The reaction Si-C + HF → Si-F + H-C of one molecule with one Si-C bond in amorphous Si36N22C28H54 (SiCN:H, [H] = 39 at.%) (at one 1.89 Å bond picked for a low product, with the attacked Si bonded to 1 H, 1 N and 2 C, and the leaving C to 1 H and 3 Si at angles of 90°, 110° and 146° to the bond) was studied in transition-state theory on r2SCAN+rVV10 (remark: not checked against measurements; the glass is a bond-switching model; may be several orders of magnitude too high; no tunnelling or back reaction), where its log10 of the rate constant in s⁻¹ from the pre-reaction complex at 25 °C equals -3.6 and its log10 of the rate in s⁻¹, normalized per bond, at the equilibrium gas loading for 1 bar and 25 °C equals -4.2.
Within transition-state theory on r2SCAN+rVV10, the reaction Si-O + HF → Si-F + H-O of one molecule with one Si-O bond in amorphous silicon oxycarbide with 9% C and no H (modelled as Si42C10O64) (at one 1.7 Å bond picked for a low transition state, with the attacked Si bonded to 3 O and 1 C, and the leaving O to 2 Si at an angle of 125° to the bond) (remark: not checked against measurements; the glass is a bond-switching model; may be several orders of magnitude too high; no tunnelling or back reaction) is found to have a log10 of the rate constant in s⁻¹ from the pre-reaction complex at 25 °C of 6.6 and a log10 of the rate in s⁻¹, normalized per bond, at the equilibrium gas loading for 1 bar and 25 °C of 6.3.
F diffusing outward at the Mo(110) surface (the most weakly bound atom of an adsorbed layer of 5.3 F atoms/nm² (3 per cell), with the others left on the surface, from its most stable site 2.15 to 4.3 Å deep to that on the surface) was studied in RPBE + harmonic transition-state theory on rescaled rev-vdW-DF2 geometries and vibrations (remark: not checked against measurements; the saddle leads to a state with another adatom moved), where its log10 k (k in s⁻¹) at 200 °C equals 5.9, its log10 k (k in s⁻¹) at 300 °C equals 7.1 and its log10 k (k in s⁻¹) at 400 °C equals 8.0.
Within transition-state theory on CCSD(T)//PBE0-D3(BJ) with Lindemann falloff, the gas-phase reaction Pt(MeCp)(CH3)3 → Pt(CH3)2 + cyclo[C(CH3)CHCH(CH3)CHCH] (remark: the same calculation in ωB97M-V missed its lab check on main-group rates) is found to have a log10(k/s⁻¹) at 300 °C and 100 Pa N2 of -4.5.
The reaction Al-O + HF → Al-F + H-O of one molecule with one Al-O bond in Al2O3 glass (at one 1.85 Å bond picked for a low transition state, with the attacked Al bonded to 5 O, and the leaving O to 3 Al at angles of 92° and 145° to the bond) was studied in transition-state theory on r2SCAN+rVV10 (remark: not checked against measurements; a learned potential made the glass; the search is unsure in glasses with a metal; the attacked bond doesn't fully break; no tunnelling or back reaction), where its log10 of the rate constant in s⁻¹ from the pre-reaction complex at 400 °C equals 12.2, its log10 of the rate in s⁻¹, normalized per bond, at the equilibrium gas loading for 1 bar and 400 °C equals 8.8, its log10 of the rate constant in s⁻¹ from the pre-reaction complex at 900 °C equals 12.3 and its log10 of the rate in s⁻¹, normalized per bond, at the equilibrium gas loading for 1 bar and 900 °C equals 7.3.
Within rev-vdW-DF2 + harmonic transition-state theory, F penetration into Ru(0001) (1.7 F atoms/nm², from its most stable site on the surface to that 2.15 to 4.3 Å deep) (remark: not checked against measurements) is found to have a log10 k (k in s⁻¹) at 200 °C of -71.3, a log10 k (k in s⁻¹) at 300 °C of -56.9 and a log10 k (k in s⁻¹) at 400 °C of -46.7.
Within rev-vdW-DF2 + harmonic transition-state theory, H diffusing outward at the Cu(111) surface (2.0 H atoms/nm², from its most stable site 2.15 to 4.3 Å deep to that up to 2.15 Å deep, no tunneling) is found to have a log10 k (k in s⁻¹) at 200 °C of 8.7, a log10 k (k in s⁻¹) at 300 °C of 9.4 and a log10 k (k in s⁻¹) at 400 °C of 9.9.
Within r2SCAN+rVV10 + harmonic transition-state theory on rescaled rev-vdW-DF2 geometries and vibrations, outward diffusion of H at the Si-terminated tetragonal WSi2(112) surface (1.2 H atoms/nm², from its most stable site 2.15 to 4.3 Å deep to that up to 2.15 Å deep, no tunneling) (remark: not checked against measurements) is found to have a log10 k (k in s⁻¹) at 200 °C of 12.8, a log10 k (k in s⁻¹) at 300 °C of 12.9 and a log10 k (k in s⁻¹) at 400 °C of 13.0.